ZrNbN2 (space group P-6m2), neutral N interstitial, 36-atom cell, from the pure elements / GGA-PBE (remark: doubtful: it includes the strain energy of another functional's geometry) / defect formation energy 4.15 eV
LaFeSi (space group P4/nmm), neutral Fe vacancy, 24-atom cell, from the pure elements / MACE-MPA-0 (machine-learned potential) / defect formation energy 1.15 eV
LaLuO3 (space group P3m1), (11-20) facet, 7.5 Å film / GGA-PBEsol / electron affinity 1.34 eV
InAlCTe (space group R3m), (11-20) facet, 7.7 Å film / DFT-LDA (remark: doubtful: it includes the strain energy of another functional's geometry) / surface energy 0.90 J/m2
TaNbC2 (space group P-6m2), (11-20) facet, 6.0 Å film / GGA-PBEsol / density of states within about 0.2 eV of the Fermi level 0.445 states/eV per atom
NaBiCl4, nanosheet / HSE06@PBE / electron affinity 4.38 eV
Ti4CrFe2Ni (space group R3m), (11-20) facet, 10.6 Å film / GGA-PBE (remark: doubtful) / density of states within about 0.2 eV of the Fermi level 1.150 states/eV per atom
Al (space group R-3m), (10-11) facet, 5.8 Å film / GGA-PBEsol / density of states within about 0.2 eV of the Fermi level 0.659 states/eV per atom
CsCl-type IrAl, (110) facet, 6.3 Å film / DFT-LDA / density of states within about 0.2 eV of the Fermi level 0.514 states/eV per atom
Ge3Sb2SeS2Te3 (space group Cm) / r2SCAN meta-GGA / mean distance from Se to its 2 nearest neighbours 2.713 Å / mean distance from S to its 2 nearest neighbours 2.535 Å
C4Si (space group R-3m), neutral C-on-Si antisite, 70-atom cell, C-rich / r2SCAN+rVV10 / defect formation energy 1.80 eV
bcc Nb, neutral single vacancy, 32-atom cell, from the pure elements / GGA-PBE (remark: doubtful: it includes the strain energy of another functional's geometry) / defect formation energy 2.22 eV; vs lab value: Nb (Im-3m): vacancy formation energy = 2.6 eV (monovacancy formation enthalpy, positron annihilation)